First-principles data

rhombohedral Zn8IrSc3 (space group R3m) | r²SCAN | volume-normalised absorption cross-section of a small spherical particle in water over 400–700 nm 15 μm²/μm³ | volume-normalised absorption cross-section of a small spherical particle in water over 700–1350 nm 5.2 μm²/μm³
monoclinic AuAg2Ca2 (space group C2/m) | r²SCAN | volume-normalised absorption cross-section of a small spherical particle in water over 400–700 nm 32 μm²/μm³ | volume-normalised absorption cross-section of a small spherical particle in water over 700–1350 nm 6.2 μm²/μm³
orthorhombic Zn9Cu2Ca3 (space group Immm) | r²SCAN | volume-normalised absorption cross-section of a small spherical particle in water over 400–700 nm 20 μm²/μm³ | volume-normalised absorption cross-section of a small spherical particle in water over 700–1350 nm 3.2 μm²/μm³
orthorhombic Ag2BaO3 (space group Pmmn) | r²SCAN | volume-normalised absorption cross-section of a small spherical particle in water over 400–700 nm 31 μm²/μm³ | volume-normalised absorption cross-section of a small spherical particle in water over 700–1350 nm 3.0 μm²/μm³
tetragonal PbTl3Li4 (space group I4/mmm) | r²SCAN | volume-normalised absorption cross-section of a small spherical particle in water over 400–700 nm 6.6 μm²/μm³ | volume-normalised absorption cross-section of a small spherical particle in water over 700–1350 nm 0.74 μm²/μm³
tetragonal Al2Cu2Ni2ZrHf (space group P-4m2) | r²SCAN | volume-normalised absorption cross-section of a small spherical particle in water over 400–700 nm 14 μm²/μm³ | volume-normalised absorption cross-section of a small spherical particle in water over 700–1350 nm 5.8 μm²/μm³
monoclinic Zn13Ru (space group C2/m) | r²SCAN | volume-normalised absorption cross-section of a small spherical particle in water over 400–700 nm 9.0 μm²/μm³ | volume-normalised absorption cross-section of a small spherical particle in water over 700–1350 nm 4.0 μm²/μm³
Ca2In2Ga (space group C2/m) | r²SCAN | volume-normalised absorption cross-section of a small spherical particle in water over 400–700 nm 14 μm²/μm³ | volume-normalised absorption cross-section of a small spherical particle in water over 700–1350 nm 4.4 μm²/μm³
tetragonal SnInRh4Mg2 (space group P4/mmm) | r²SCAN | volume-normalised absorption cross-section of a small spherical particle in water over 400–700 nm 18 μm²/μm³ | volume-normalised absorption cross-section of a small spherical particle in water over 700–1350 nm 5.7 μm²/μm³
tetragonal Ga4Cu3NiY2 (space group P-4m2) | r²SCAN | volume-normalised absorption cross-section of a small spherical particle in water over 400–700 nm 25 μm²/μm³ | volume-normalised absorption cross-section of a small spherical particle in water over 700–1350 nm 4.7 μm²/μm³
orthorhombic Hf3Se (space group Cmcm) | r²SCAN | volume-normalised absorption cross-section of a small spherical particle in water over 400–700 nm 13 μm²/μm³ | volume-normalised absorption cross-section of a small spherical particle in water over 700–1350 nm 4.3 μm²/μm³
monoclinic RhCo3Se8 (space group C2/m) | r2SCAN+rVV10 | volume-normalised absorption cross-section of a small spherical particle in water over 400–700 nm 17 μm²/μm³ | volume-normalised absorption cross-section of a small spherical particle in water over 700–1350 nm 7.0 μm²/μm³
tetragonal Ga3Pd12W (space group P4/mmm) | r²SCAN | volume-normalised absorption cross-section of a small spherical particle in water over 400–700 nm 11 μm²/μm³ | volume-normalised absorption cross-section of a small spherical particle in water over 700–1350 nm 2.9 μm²/μm³
orthorhombic Ca3Si (space group Pnma) | r²SCAN | volume-normalised absorption cross-section of a small spherical particle in water over 400–700 nm 26 μm²/μm³ | volume-normalised absorption cross-section of a small spherical particle in water over 700–1350 nm 4.9 μm²/μm³
SrNiSiN (space group P4/nmm) | r²SCAN | volume-normalised absorption cross-section of a small spherical particle in water over 400–700 nm 22 μm²/μm³ | volume-normalised absorption cross-section of a small spherical particle in water over 700–1350 nm 10 μm²/μm³
hexagonal Au5Zr (space group P-62m) | r²SCAN | volume-normalised absorption cross-section of a small spherical particle in water over 400–700 nm 13 μm²/μm³ | volume-normalised absorption cross-section of a small spherical particle in water over 700–1350 nm 8.7 μm²/μm³
monoclinic In2PtLa8 (space group C2/m) | r²SCAN | volume-normalised absorption cross-section of a small spherical particle in water over 400–700 nm 15 μm²/μm³ | volume-normalised absorption cross-section of a small spherical particle in water over 700–1350 nm 4.1 μm²/μm³
Zr4CN (space group I41md) | r²SCAN | volume-normalised absorption cross-section of a small spherical particle in water over 400–700 nm 16 μm²/μm³ | volume-normalised absorption cross-section of a small spherical particle in water over 700–1350 nm 7.8 μm²/μm³
orthorhombic Pd6Y5Ca (space group Immm) | r²SCAN | volume-normalised absorption cross-section of a small spherical particle in water over 400–700 nm 34 μm²/μm³ | volume-normalised absorption cross-section of a small spherical particle in water over 700–1350 nm 7.5 μm²/μm³
NiIrCu2 (space group P4mm) | r²SCAN | volume-normalised absorption cross-section of a small spherical particle in water over 400–700 nm 14 μm²/μm³ | volume-normalised absorption cross-section of a small spherical particle in water over 700–1350 nm 2.7 μm²/μm³
cubic SnAuRh2 (space group Fm-3m) | r²SCAN | volume-normalised absorption cross-section of a small spherical particle in water over 400–700 nm 18 μm²/μm³ | volume-normalised absorption cross-section of a small spherical particle in water over 700–1350 nm 5.1 μm²/μm³
rhombohedral TaHf4C5 (space group R-3m) | r²SCAN | volume-normalised absorption cross-section of a small spherical particle in water over 400–700 nm 14 μm²/μm³ | volume-normalised absorption cross-section of a small spherical particle in water over 700–1350 nm 9.4 μm²/μm³
cubic ZnPtScY (space group F-43m) | r²SCAN | volume-normalised absorption cross-section of a small spherical particle in water over 400–700 nm 26 μm²/μm³ | volume-normalised absorption cross-section of a small spherical particle in water over 700–1350 nm 7.6 μm²/μm³
cubic Sc6CaSe8 (space group Fm-3m) | r²SCAN | volume-normalised absorption cross-section of a small spherical particle in water over 400–700 nm 6.4 μm²/μm³ | volume-normalised absorption cross-section of a small spherical particle in water over 700–1350 nm 26 μm²/μm³